- zirconium gallium boride (Zr2GaB) [R-3m, no. 166]: DFT-PBEsol bulk elastic modulus 117 GPa
- MnIr2Zn intermetallic [Fm-3m, no. 225]: DFT-PBEsol (remark: not the ground state) bulk elastic modulus 261 GPa